Relaxed structures from a DFT study of interstitial H in amorphous In-W-Zn oxide (In:W:Zn = 3:1:2)

They can include metastable forms and reference structures, such as a clean host or a free molecule. Learned potentials proposed many of the starting structures, and made any amorphous part.

A periodic cell (HIn30O95W10Zn20, charge +1), relaxed in r2SCAN:
156
Lattice="12.6122 0 0 0 12.6122 0 0 0 12.6122" pbc="T T T"
Zn 12.213 6.274 0.004
Zn 8.351 2.155 0.192
O 9.922 11.838 0.226
O 0.053 0.027 0.326
O 1.121 7.506 0.285
O 6.07 10.925 0.372
Zn 4.242 10.112 0.523
O 7.482 3.837 0.696
O 10.32 6.92 0.737
In 8.919 5.403 0.867
Zn 2.719 6.41 0.852
O 0.943 10.284 0.854
In 8.199 10.68 0.913
O 2.379 4.402 0.975
W 1.837 12.443 1.038
Zn 5.912 0.28 1.098
In 11.476 10.552 1.214
In 10.925 0.926 1.293
O 2.196 1.536 1.31
O 5.121 2.229 1.275
O 7.17 6.489 1.571
O 3.415 11.502 1.593
O 4.05 8.638 1.797
O 8.908 1.345 2.005
O 12.302 5.649 2.029
Zn 1.105 8.601 2.007
O 11.988 2.541 2.066
O 9.62 9.815 2.241
Zn 3.453 2.662 2.342
Zn 10.445 7.947 2.317
In 6.208 3.804 2.396
O 9.937 4.315 2.377
O 7.341 11.995 2.568
W 11.839 4.158 2.83
O 2.349 6.919 2.757
O 11.187 12.055 2.809
O 11.982 8.965 2.933
O 1.338 12.141 2.869
O 7.172 8.859 3.114
O 4.355 4.246 3.205
O 5.327 6.923 3.448
O 9.163 6.892 3.403
O 6.716 2.008 3.455
W 7.348 7.091 3.452
W 3.871 7.994 3.465
W 8.171 0.974 3.643
O 1.021 3.982 3.578
O 2.123 9.303 3.731
In 3.033 11.228 3.778
O 7.165 5.037 3.874
In 6.319 10.657 3.935
O 4.854 12.088 3.938
O 3.277 1.717 4.077
Zn 8.977 4.307 4.142
In 10.237 10.318 4.165
In 1.565 5.815 4.442
O 4.547 9.422 4.373
In 12.552 12.431 4.383
O 9.221 2.248 4.475
O 11.287 4.409 4.586
O 9.088 12.09 4.69
In 1.694 2.517 5.039
O 12.586 7.019 4.998
In 0.499 9.041 5.026
O 3.309 6.883 5.11
In 4.96 1.121 5.225
O 12.42 1.669 5.197
In 4.504 4.656 5.203
O 7.041 0.493 5.283
O 7.271 7.316 5.329
O 11.933 10.697 5.302
O 9.881 8.592 5.489
O 1.889 11.964 5.533
Zn 10.783 2.655 5.58
In 10.654 6.608 5.58
O 2.406 4.351 5.854
O 9.234 5.184 5.898
O 6.978 10.513 5.869
O 5.305 2.923 6.154
In 8.16 8.897 6.612
W 8.262 12.254 6.58
In 7.384 5.556 6.691
O 5.279 5.575 6.899
O 1.572 8.508 6.863
O 4.215 12.506 6.878
O 2.223 1.78 7.049
O 9.219 1.001 7.065
In 3.513 7.312 7.211
O 9.25 10.851 7.207
W 2.277 12.511 7.267
O 10.769 2.97 7.413
O 4.871 8.822 7.464
In 5.444 10.803 7.616
O 11.644 6.436 7.661
O 0.378 12.527 7.741
O 1.761 6.243 7.823
In 1.952 4.165 7.945
O 11.963 9.133 7.901
O 6.935 12.392 7.852
Zn 12.121 1.701 8.086
W 0.396 7.681 8.103
O 2.64 10.919 8.088
In 5.628 3.412 8.151
O 7.603 3.998 8.21
Zn 11.321 4.638 8.298
O 7.818 6.77 8.333
O 7.237 9.546 8.386
Zn 9.107 2.683 8.495
Zn 12.277 10.905 8.585
O 0.264 3.482 8.839
O 3.723 3.815 8.902
In 6.132 7.832 8.916
O 2.474 0.513 9.341
O 4.217 6.938 9.291
Zn 8.847 10.282 9.253
O 10.041 4.192 9.748
Zn 8.472 5.391 9.687
O 8.554 1.418 9.824
Zn 3.49 2.016 9.789
O 5.476 1.996 9.771
O 0.919 7.957 9.775
O 10.666 11.07 9.809
O 5.213 11.28 9.797
O 9.499 8.522 9.859
In 6.753 0.363 10.004
O 11.546 1.136 9.953
In 3.129 11.18 10.156
Zn 4.099 5.267 10.319
O 0.845 10.881 10.262
H 10.916 10.456 10.532
In 0.724 0.329 10.727
O 7.985 11.364 10.676
O 2.161 5.086 10.799
In 9.807 0.165 10.875
In 11.475 3.12 10.882
O 5.891 4.77 10.981
O 11.14 6.729 10.986
Zn 3.934 7.94 10.958
O 5.994 8.33 10.983
Zn 6.438 10.211 11.106
O 0.905 2.284 11.386
O 8.425 6.316 11.494
W 9.898 7.963 11.484
O 3.155 9.558 11.523
O 3.426 2.845 11.578
In 0.904 9.196 11.6
In 5.594 2.895 11.872
O 2.538 12.307 11.933
W 1.83 3.808 11.984
O 11.269 9.239 11.995
O 6.82 1.131 12.129
O 10.186 2.007 12.219
O 12.578 4.399 12.161
In 6.339 6.558 12.162
O 4.222 6.543 12.294
O 8.571 8.913 12.442

A periodic cell (HIn30O95W10Zn20, charge +1), relaxed in HSE06:
156
Lattice="12.6122 0 0 0 12.6122 0 0 0 12.6122" pbc="T T T"
Zn 8.355 2.196 0.215
O 9.931 11.847 0.224
O 0.06 0.04 0.333
O 1.103 7.524 0.262
O 6.085 10.923 0.384
Zn 4.256 10.077 0.519
O 7.539 3.867 0.769
Zn 2.712 6.432 0.844
O 10.327 6.97 0.792
O 0.934 10.302 0.826
O 2.332 4.433 0.89
In 8.211 10.729 0.944
In 8.901 5.48 0.983
W 1.841 12.417 1.024
Zn 5.948 0.283 1.111
In 11.485 10.571 1.236
In 10.935 0.932 1.287
O 2.222 1.487 1.314
O 5.145 2.212 1.273
O 7.092 6.486 1.631
O 3.389 11.457 1.569
O 4.058 8.614 1.818
O 8.933 1.331 2.024
O 12.297 5.606 2
Zn 1.101 8.608 1.974
O 11.963 2.566 2.063
O 9.613 9.872 2.281
Zn 3.501 2.586 2.357
In 6.227 3.829 2.389
O 9.938 4.349 2.424
Zn 10.404 8.003 2.378
O 7.324 12.016 2.56
W 11.828 4.16 2.847
O 2.355 6.909 2.757
O 11.209 12.082 2.81
O 11.989 9.003 2.895
O 1.346 12.12 2.857
O 4.369 4.221 3.179
O 7.134 8.845 3.187
O 6.74 2.035 3.43
O 9.102 6.899 3.384
O 5.292 6.926 3.533
W 7.303 7.085 3.505
W 3.844 8.003 3.486
W 8.173 1.013 3.648
O 0.993 4.005 3.621
O 2.108 9.301 3.691
In 3.026 11.206 3.753
O 7.151 5.044 3.912
In 6.289 10.681 3.9
O 4.828 12.1 3.871
O 3.241 1.709 4.09
Zn 8.993 4.364 4.208
In 10.239 10.399 4.175
O 4.513 9.452 4.357
In 12.592 12.439 4.369
O 9.209 2.26 4.488
In 1.561 5.834 4.453
O 11.266 4.395 4.6
O 9.052 12.115 4.671
O 12.557 7.03 4.925
In 0.478 9.042 4.957
In 1.701 2.548 5.069
O 3.219 6.993 5.117
In 4.902 1.058 5.223
O 12.452 1.66 5.189
In 4.525 4.599 5.166
O 7.016 0.521 5.267
O 11.95 10.712 5.272
O 7.282 7.302 5.381
O 9.89 8.623 5.43
O 1.904 11.902 5.529
Zn 10.809 2.639 5.578
In 10.677 6.655 5.636
O 6.924 10.556 5.835
O 2.427 4.375 5.857
O 9.246 5.276 5.947
O 5.2 2.862 6.117
In 8.146 8.972 6.476
W 8.214 12.275 6.56
In 7.38 5.527 6.77
O 5.252 5.627 6.783
O 1.465 8.569 6.833
O 4.22 12.441 6.862
O 9.182 0.993 7.04
O 2.277 1.695 7.007
O 9.228 10.876 7.126
In 3.642 7.238 7.2
W 2.264 12.463 7.251
O 10.78 2.928 7.418
O 4.897 8.805 7.524
O 11.727 6.428 7.643
In 5.424 10.783 7.625
O 0.388 12.494 7.719
O 1.839 6.319 7.803
O 7.537 3.767 7.913
O 6.917 12.372 7.853
In 2.009 4.277 7.969
O 11.879 9.102 8.004
Zn 12.159 1.695 8.09
In 5.622 3.212 8.094
W 0.415 7.737 8.095
O 2.663 10.901 8.1
Zn 11.371 4.6 8.255
O 7.309 9.468 8.302
Zn 9.081 2.684 8.461
O 7.768 6.569 8.52
Zn 12.27 10.899 8.609
O 0.338 3.475 8.748
O 3.774 3.78 8.857
In 6.203 7.827 8.961
Zn 8.849 10.269 9.218
O 2.455 0.491 9.33
O 4.307 6.89 9.29
O 10.075 4.191 9.722
O 8.566 1.4 9.81
O 5.452 1.925 9.781
Zn 3.461 2.002 9.769
O 0.983 7.998 9.754
O 10.645 11.079 9.807
O 5.223 11.254 9.794
Zn 8.757 5.582 9.862
In 6.774 0.343 10.011
O 11.563 1.137 9.958
O 9.423 8.529 9.969
In 3.139 11.183 10.151
Zn 4.169 5.223 10.295
O 0.836 10.894 10.273
H 10.89 10.468 10.526
In 0.734 0.335 10.739
O 2.193 5.062 10.702
O 7.988 11.349 10.652
In 9.807 0.166 10.871
In 11.451 3.099 10.894
Zn 3.948 7.928 10.917
O 11.037 6.73 11.017
O 6.019 8.323 11.004
O 5.866 4.72 11.11
Zn 6.445 10.209 11.135
O 0.884 2.295 11.383
O 3.17 9.554 11.496
O 3.395 2.829 11.556
O 8.405 6.362 11.64
W 9.888 8.024 11.584
In 0.928 9.213 11.586
In 5.549 2.837 11.88
W 1.819 3.833 11.913
O 2.534 12.301 11.923
O 11.266 9.265 12.014
O 6.844 1.144 12.128
O 12.582 4.436 12.056
O 10.184 1.998 12.218
In 6.306 6.539 12.204
O 4.211 6.579 12.293
O 8.566 8.941 12.54
Zn 12.19 6.286 12.608

A periodic cell (HIn30O95W10Zn20, charge +1), relaxed in r2SCAN:
156
Lattice="12.6122 0 0 0 12.6122 0 0 0 12.6122" pbc="T T T"
Zn 8.358 2.117 0.14
Zn 12.236 6.241 0.077
O 9.964 11.826 0.221
O 0.058 0.057 0.308
O 1.117 7.505 0.287
O 6.01 10.908 0.419
Zn 4.196 10.088 0.536
O 7.486 3.796 0.703
O 10.294 6.902 0.777
O 0.908 10.286 0.84
In 8.89 5.374 0.942
Zn 2.723 6.41 0.865
In 8.174 10.811 0.855
O 2.392 4.397 0.965
W 1.826 12.46 1.026
Zn 5.845 0.298 1.161
In 10.932 0.926 1.286
O 2.196 1.552 1.281
O 5.085 2.251 1.278
In 11.461 10.546 1.258
O 7.106 6.435 1.599
O 3.382 11.488 1.588
O 3.996 8.586 1.774
O 8.919 1.359 1.998
Zn 1.073 8.597 2.004
O 11.966 2.522 2.143
O 12.275 5.625 2.056
O 9.556 9.854 2.234
Zn 3.412 2.706 2.337
In 6.182 3.821 2.38
O 9.919 4.304 2.445
Zn 10.378 7.971 2.365
O 7.286 12.05 2.52
O 2.318 6.903 2.768
O 11.192 12.071 2.816
W 11.819 4.147 2.888
O 11.943 8.973 2.912
O 1.326 12.174 2.859
O 4.332 4.279 3.194
O 7.143 8.847 3.16
O 6.688 2.036 3.444
O 9.104 6.856 3.369
O 5.293 6.938 3.475
W 7.297 7.082 3.487
W 3.826 8.001 3.47
W 8.157 1.018 3.621
O 1.01 3.982 3.613
O 2.084 9.307 3.711
In 3.014 11.232 3.765
O 7.105 5.029 3.917
In 6.288 10.691 3.881
O 4.83 12.132 3.864
O 3.25 1.754 4.072
Zn 8.923 4.319 4.188
In 10.209 10.35 4.176
O 4.506 9.466 4.322
In 12.552 12.457 4.388
O 9.191 2.285 4.487
In 1.569 5.817 4.474
O 9.03 12.13 4.586
O 11.29 4.409 4.65
O 12.589 7.03 5.003
In 0.487 9.054 5.046
In 1.683 2.527 5.078
O 3.281 6.94 5.117
In 4.921 1.118 5.211
In 4.54 4.639 5.191
O 7.017 0.518 5.276
O 12.404 1.667 5.289
O 11.926 10.712 5.279
O 7.266 7.3 5.365
O 9.878 8.547 5.409
O 1.888 11.944 5.522
Zn 10.742 2.648 5.627
In 10.669 6.59 5.613
O 6.883 10.539 5.841
O 2.437 4.358 5.864
O 9.215 5.194 5.932
O 5.326 2.91 6.145
In 8.156 8.956 6.515
W 8.225 12.248 6.527
In 7.375 5.55 6.759
O 5.266 5.584 6.881
O 1.596 8.525 6.866
O 9.286 10.832 6.858
O 4.236 12.501 6.855
O 9.228 0.974 7.015
O 2.275 1.741 7.037
In 3.562 7.31 7.22
W 2.254 12.481 7.27
O 10.703 2.954 7.477
O 4.937 8.815 7.478
In 5.407 10.821 7.6
O 11.673 6.417 7.657
O 0.4 12.487 7.744
O 1.796 6.263 7.822
O 11.954 9.114 7.853
O 7.002 12.317 7.902
In 1.995 4.201 7.963
Zn 12.139 1.686 8.06
In 5.641 3.317 8.149
W 0.41 7.695 8.087
O 2.718 10.899 8.068
O 7.616 3.906 8.226
Zn 11.324 4.612 8.277
Zn 9.043 2.528 8.428
O 7.367 9.509 8.364
O 7.751 6.635 8.48
Zn 12.087 10.899 8.648
O 0.288 3.462 8.746
O 3.759 3.786 8.907
In 6.175 7.862 8.951
O 2.481 0.485 9.337
O 4.246 6.932 9.296
Zn 8.871 10.208 9.36
O 10.455 11.199 9.532
O 5.487 1.932 9.781
Zn 3.498 1.982 9.795
Zn 8.36 5.265 9.774
O 0.9 7.967 9.771
O 5.209 11.243 9.796
O 11.585 1.16 9.932
O 8.553 1.419 9.899
O 10.174 4.405 9.887
O 9.476 8.402 9.976
In 6.776 0.303 10.065
In 3.116 11.15 10.148
O 0.819 10.864 10.245
Zn 4.138 5.248 10.305
H 10.815 5.805 10.572
In 0.732 0.309 10.709
In 9.876 0.077 10.807
O 2.17 5.063 10.765
O 7.938 11.293 10.849
In 11.489 3.079 10.898
O 5.95 4.742 10.964
O 11.16 6.618 11.024
Zn 3.92 7.91 10.958
O 5.99 8.307 11.022
Zn 6.337 10.199 11.162
O 0.946 2.281 11.338
O 3.136 9.53 11.518
O 3.452 2.843 11.568
O 8.431 6.282 11.582
In 0.879 9.201 11.591
W 9.804 7.999 11.65
In 5.602 2.871 11.876
O 2.535 12.29 11.924
W 1.85 3.8 11.968
O 11.236 9.095 12.107
O 6.793 1.1 12.168
O 10.202 1.986 12.214
O 12.598 4.37 12.175
In 6.322 6.521 12.185
O 4.21 6.484 12.27
O 8.49 8.901 12.502

A periodic cell (HIn30O95W10Zn20, charge +1), relaxed in HSE06:
156
Lattice="12.6122 0 0 0 12.6122 0 0 0 12.6122" pbc="T T T"
Zn 12.242 6.267 0.07
Zn 8.35 2.139 0.169
O 9.963 11.821 0.235
O 0.081 0.099 0.331
O 1.133 7.528 0.262
O 6.021 10.893 0.447
Zn 4.2 10.042 0.547
O 7.529 3.815 0.741
O 10.291 6.918 0.79
O 0.887 10.322 0.803
O 2.353 4.44 0.864
Zn 2.75 6.441 0.857
In 8.183 10.821 0.906
In 8.871 5.422 1
W 1.836 12.437 1.032
Zn 5.876 0.297 1.154
In 10.938 0.922 1.296
O 2.255 1.498 1.328
O 5.114 2.246 1.267
In 11.454 10.549 1.284
O 7.041 6.424 1.608
O 3.355 11.43 1.586
O 3.956 8.521 1.761
Zn 1.099 8.623 1.939
O 8.927 1.347 2.012
O 12.283 5.576 2.021
O 11.949 2.55 2.124
O 9.552 9.887 2.302
Zn 3.48 2.638 2.372
In 6.207 3.851 2.362
Zn 10.348 7.999 2.389
O 9.927 4.333 2.453
O 7.261 12.063 2.524
O 2.344 6.841 2.782
O 11.961 8.963 2.843
O 11.21 12.086 2.811
W 11.814 4.146 2.896
O 1.341 12.159 2.871
O 4.36 4.273 3.164
O 7.096 8.839 3.172
O 9.044 6.874 3.325
O 6.697 2.067 3.431
O 5.262 6.935 3.521
W 7.256 7.085 3.504
W 3.797 7.981 3.478
W 8.147 1.058 3.621
O 2.06 9.286 3.647
O 0.968 3.99 3.685
In 3.001 11.181 3.757
O 7.112 5.041 3.917
In 6.251 10.711 3.866
O 4.782 12.139 3.865
O 3.296 1.878 4.178
Zn 8.946 4.36 4.211
In 10.153 10.402 4.238
O 4.479 9.481 4.263
In 12.567 12.438 4.379
O 9.168 2.299 4.496
In 1.585 5.818 4.508
O 9.008 12.176 4.554
O 11.237 4.381 4.65
O 12.539 6.981 4.884
In 0.406 9.002 4.883
In 1.663 2.545 5.148
O 3.182 7.089 5.136
In 4.542 4.432 5.176
O 11.923 10.691 5.228
O 6.992 0.517 5.256
In 4.876 1.039 5.284
O 12.418 1.638 5.279
O 7.261 7.309 5.368
O 9.887 8.527 5.393
O 1.895 11.88 5.532
Zn 10.756 2.629 5.633
In 10.691 6.583 5.67
O 6.869 10.543 5.812
O 2.466 4.373 5.896
O 9.199 5.244 5.961
O 5.374 2.82 6.193
In 8.159 8.972 6.463
W 8.186 12.25 6.494
O 5.248 5.579 6.74
O 9.294 10.853 6.715
In 7.354 5.551 6.771
O 1.331 8.642 6.799
O 4.236 12.415 6.879
O 9.166 0.976 6.985
O 2.332 1.633 7.002
In 3.737 7.198 7.198
W 2.22 12.416 7.269
O 10.714 2.927 7.49
O 4.977 8.791 7.51
O 11.767 6.403 7.629
In 5.404 10.793 7.617
O 0.395 12.461 7.743
O 1.888 6.392 7.767
O 7.006 12.278 7.894
In 2.039 4.379 8.037
Zn 12.173 1.694 8.088
W 0.393 7.789 8.091
O 11.772 9.06 8.108
O 2.711 10.865 8.099
In 5.682 3.224 8.178
O 7.606 3.892 8.206
Zn 11.364 4.592 8.283
O 7.425 9.494 8.318
Zn 9.04 2.517 8.411
O 7.728 6.59 8.506
O 0.366 3.47 8.643
Zn 12.067 10.907 8.719
O 3.809 3.779 8.863
In 6.246 7.895 8.996
O 2.46 0.467 9.343
O 4.361 6.88 9.285
Zn 8.876 10.21 9.38
O 10.403 11.28 9.498
Zn 3.473 1.985 9.747
O 1.044 8.043 9.731
O 5.47 1.878 9.788
Zn 8.402 5.282 9.804
O 5.215 11.227 9.802
O 8.547 1.414 9.891
O 10.209 4.42 9.893
O 11.604 1.186 9.96
O 9.409 8.404 10.045
In 6.789 0.283 10.064
In 3.124 11.162 10.158
Zn 4.201 5.221 10.319
O 0.797 10.899 10.278
O 2.176 5.05 10.632
H 10.841 5.858 10.584
In 0.745 0.33 10.742
In 9.864 0.097 10.825
In 11.45 3.075 10.939
Zn 3.923 7.904 10.901
O 7.932 11.295 10.853
O 5.974 4.693 11.027
O 11.168 6.674 11.025
O 6.012 8.309 11.043
Zn 6.336 10.21 11.2
O 0.939 2.302 11.356
O 3.436 2.865 11.523
O 3.155 9.529 11.493
O 8.431 6.297 11.624
In 0.89 9.214 11.567
W 9.793 8.018 11.699
In 5.569 2.829 11.874
W 1.841 3.841 11.885
O 2.543 12.291 11.938
O 12.604 4.418 12.076
O 11.223 9.108 12.119
O 6.804 1.107 12.159
O 10.191 1.965 12.225
O 4.208 6.476 12.217
In 6.313 6.51 12.194
O 8.508 8.922 12.572

A periodic cell (HIn30O95W10Zn20, charge +1), relaxed in r2SCAN:
156
Lattice="12.6122 0 0 0 12.6122 0 0 0 12.6122" pbc="T T T"
Zn 12.252 6.25 0.069
Zn 8.37 2.17 0.177
O 9.982 11.849 0.195
O 1.153 7.499 0.335
O 0.084 0.012 0.359
O 6.084 10.916 0.394
Zn 4.257 10.109 0.565
O 7.518 3.844 0.739
O 10.352 6.93 0.823
In 8.232 10.705 0.849
In 8.951 5.41 0.928
Zn 2.754 6.397 0.895
O 0.987 10.276 0.915
O 2.431 4.378 0.979
W 1.886 12.456 1.045
Zn 5.922 0.293 1.146
In 11.524 10.588 1.213
In 10.963 0.949 1.285
O 2.207 1.553 1.329
O 5.118 2.255 1.294
O 7.183 6.495 1.623
O 3.457 11.513 1.63
O 4.075 8.634 1.84
O 8.956 1.359 1.999
O 12.019 2.531 2.129
O 12.348 5.644 2.068
Zn 1.122 8.612 2.061
O 9.646 9.859 2.216
Zn 3.449 2.693 2.376
In 6.208 3.832 2.406
O 9.982 4.321 2.431
Zn 10.452 7.999 2.373
O 7.347 12.03 2.544
O 2.38 6.917 2.803
O 11.223 12.067 2.831
W 11.881 4.159 2.879
O 1.381 12.146 2.888
O 11.99 9.028 3.038
O 7.208 8.862 3.174
O 4.367 4.265 3.25
O 6.735 2.031 3.439
O 9.19 6.89 3.441
O 5.351 6.943 3.517
W 7.374 7.089 3.495
W 3.89 8.006 3.511
W 8.191 1.009 3.62
O 1.069 3.997 3.62
O 2.135 9.305 3.772
In 3.065 11.233 3.804
O 7.176 5.047 3.905
In 6.344 10.677 3.917
O 4.888 12.113 3.94
O 3.264 1.718 4.097
In 10.257 10.384 4.138
Zn 8.983 4.318 4.169
O 4.564 9.452 4.4
In 12.606 12.483 4.371
O 9.234 2.275 4.477
In 1.588 5.834 4.501
O 11.342 4.435 4.633
O 9.078 12.13 4.642
In 1.722 2.546 5.105
O 0.008 7.052 5.053
In 0.501 9.088 5.066
O 12.436 1.699 5.219
In 4.534 4.682 5.247
O 3.331 6.907 5.168
O 7.056 0.545 5.302
In 4.929 1.117 5.262
O 7.32 7.312 5.385
O 9.93 8.624 5.441
O 11.904 10.791 5.418
O 1.882 11.893 5.544
Zn 10.79 2.678 5.597
In 10.677 6.618 5.582
O 2.424 4.375 5.924
O 9.266 5.188 5.921
O 7.007 10.557 5.863
O 5.295 2.918 6.169
In 8.213 8.953 6.551
W 8.244 12.292 6.555
In 7.431 5.546 6.757
O 5.328 5.563 6.946
O 1.581 8.574 6.896
O 4.203 12.478 6.875
O 9.202 1.033 7.047
O 9.421 10.926 7.021
O 2.249 1.719 7.056
In 3.497 7.385 7.256
W 2.209 12.461 7.295
O 10.781 2.958 7.434
O 4.932 8.832 7.486
Zn 11.482 11.027 7.513
In 5.413 10.828 7.625
O 0.3 12.494 7.634
O 11.637 6.424 7.669
O 11.868 9.113 7.737
O 1.745 6.313 7.848
O 6.988 12.331 7.893
In 1.959 4.257 8.022
Zn 12.156 1.711 8.092
W 0.345 7.732 8.083
O 2.679 10.897 8.105
In 5.637 3.398 8.164
O 7.617 3.936 8.205
Zn 11.316 4.634 8.303
O 7.833 6.694 8.448
O 7.352 9.524 8.355
Zn 9.116 2.667 8.52
O 0.278 3.489 8.849
O 3.733 3.801 8.921
In 6.18 7.83 8.917
O 2.416 0.488 9.335
O 4.232 6.948 9.306
Zn 8.846 10.179 9.403
O 10.63 11.152 9.467
O 8.566 1.373 9.832
Zn 3.477 1.977 9.765
O 5.468 1.956 9.773
O 10.055 4.167 9.767
Zn 8.524 5.386 9.77
O 0.775 8.009 9.77
O 5.21 11.269 9.816
O 11.561 1.149 9.95
O 9.603 8.476 9.911
H 11.294 10.627 9.949
In 6.764 0.338 10.048
In 3.096 11.152 10.187
Zn 4.126 5.264 10.331
O 0.894 10.861 10.4
In 0.696 0.274 10.725
In 9.858 0.13 10.835
O 2.184 5.047 10.805
O 7.998 11.326 10.763
In 11.505 3.123 10.898
O 5.901 4.746 11.005
Zn 3.986 7.928 10.989
O 6.038 8.311 10.983
O 11.144 6.651 11.079
Zn 6.381 10.207 11.14
O 0.917 2.249 11.394
O 3.43 2.793 11.57
O 8.452 6.288 11.573
W 9.973 7.96 11.564
O 3.207 9.538 11.567
In 0.941 9.189 11.65
In 5.577 2.871 11.882
W 1.854 3.769 11.998
O 2.61 12.338 11.968
O 11.32 9.192 12.095
O 6.827 1.131 12.155
O 10.208 2.012 12.218
O 0.003 4.372 12.205
In 6.377 6.537 12.185
O 4.26 6.535 12.33
O 8.593 8.882 12.468

A periodic cell (HIn30O95W10Zn20, charge +1), relaxed in HSE06:
156
Lattice="12.6122 0 0 0 12.6122 0 0 0 12.6122" pbc="T T T"
Zn 12.219 6.271 0.043
Zn 8.361 2.202 0.197
O 9.984 11.857 0.203
O 1.126 7.521 0.307
O 0.079 0.028 0.37
O 6.096 10.922 0.418
Zn 4.267 10.073 0.562
O 7.584 3.865 0.818
O 2.368 4.418 0.871
Zn 2.741 6.425 0.881
O 10.353 6.985 0.883
O 0.979 10.304 0.882
In 8.238 10.763 0.909
In 8.927 5.486 1.049
W 1.88 12.431 1.033
Zn 5.94 0.287 1.156
In 10.963 0.953 1.289
O 2.223 1.506 1.343
O 5.139 2.217 1.293
In 11.532 10.608 1.25
O 3.425 11.475 1.601
O 7.086 6.464 1.685
O 4.086 8.613 1.86
O 8.969 1.345 2.025
O 12.337 5.589 2.019
Zn 1.122 8.625 2.016
O 11.985 2.559 2.124
O 9.633 9.912 2.274
Zn 3.499 2.598 2.39
In 6.232 3.845 2.395
Zn 10.406 8.05 2.447
O 9.978 4.36 2.488
O 7.344 12.04 2.555
O 2.39 6.903 2.799
O 11.241 12.093 2.846
W 11.867 4.163 2.895
O 1.381 12.123 2.882
O 11.998 9.072 2.985
O 4.379 4.229 3.202
O 7.151 8.839 3.223
O 6.75 2.048 3.431
O 9.112 6.891 3.412
W 7.314 7.08 3.547
W 3.861 8.017 3.532
W 8.193 1.042 3.637
O 5.304 6.933 3.604
O 1.037 4.021 3.662
O 2.122 9.309 3.713
In 3.059 11.215 3.776
In 6.32 10.69 3.901
O 4.867 12.117 3.869
O 7.145 5.042 3.958
O 3.23 1.708 4.116
Zn 8.986 4.366 4.241
In 10.248 10.456 4.166
O 4.532 9.479 4.388
In 0.031 12.481 4.373
O 9.219 2.289 4.497
In 1.594 5.852 4.511
O 9.063 12.165 4.637
O 11.323 4.426 4.653
O 12.588 7.055 4.937
In 0.48 9.08 4.97
In 1.729 2.581 5.134
In 4.883 1.053 5.249
O 12.471 1.688 5.216
In 4.57 4.607 5.187
O 3.226 7.047 5.173
O 7.033 0.547 5.29
O 7.322 7.301 5.426
O 9.948 8.632 5.389
O 11.915 10.787 5.404
O 1.896 11.83 5.541
Zn 10.82 2.664 5.593
In 10.714 6.638 5.636
O 7 10.567 5.829
O 2.46 4.405 5.918
O 9.271 5.274 5.971
O 5.205 2.859 6.127
In 8.22 8.984 6.461
W 8.204 12.287 6.542
In 7.417 5.522 6.825
O 5.283 5.642 6.804
O 4.218 12.423 6.847
O 1.423 8.671 6.851
O 9.145 1.012 7.046
O 2.31 1.623 7.002
O 9.419 10.943 6.953
In 3.715 7.245 7.24
W 2.196 12.414 7.278
O 10.785 2.909 7.438
Zn 11.463 10.992 7.49
O 11.758 6.407 7.634
O 4.992 8.807 7.557
In 5.359 10.812 7.648
O 0.315 12.452 7.613
O 1.863 6.423 7.815
O 7.538 3.722 7.89
O 11.742 9.077 7.885
O 6.971 12.278 7.892
Zn 12.193 1.701 8.094
In 5.626 3.188 8.107
In 2.022 4.4 8.05
W 0.366 7.809 8.075
O 2.741 10.885 8.109
Zn 11.388 4.588 8.247
O 7.454 9.45 8.301
Zn 9.086 2.693 8.497
O 7.822 6.532 8.587
O 0.372 3.477 8.725
O 3.786 3.774 8.864
In 6.293 7.84 8.99
O 2.385 0.469 9.317
O 4.372 6.885 9.314
Zn 8.865 10.184 9.384
O 10.618 11.178 9.467
Zn 3.434 1.972 9.729
O 10.102 4.182 9.726
O 0.861 8.051 9.75
O 8.569 1.375 9.825
O 5.434 1.878 9.772
O 5.216 11.252 9.829
Zn 8.894 5.657 9.949
H 11.29 10.659 9.934
In 6.784 0.319 10.046
O 11.569 1.154 9.954
O 9.503 8.483 10.044
In 3.098 11.16 10.187
Zn 4.2 5.215 10.316
O 0.893 10.879 10.403
In 0.697 0.282 10.736
O 2.208 5.026 10.677
O 8.006 11.328 10.746
In 9.85 0.137 10.836
In 11.465 3.099 10.911
Zn 4.011 7.925 10.941
O 6.07 8.314 11.025
O 11 6.651 11.107
O 5.864 4.681 11.158
Zn 6.394 10.217 11.176
O 0.882 2.265 11.395
O 3.385 2.781 11.534
O 3.22 9.533 11.539
In 0.96 9.211 11.63
O 8.416 6.349 11.724
W 9.945 8.031 11.689
In 5.515 2.794 11.886
W 1.832 3.804 11.907
O 2.594 12.344 11.959
O 6.84 1.136 12.148
O 12.61 4.425 12.071
O 11.317 9.219 12.128
O 10.197 2.001 12.222
In 6.331 6.507 12.236
O 4.237 6.572 12.319
O 8.582 8.925 12.585
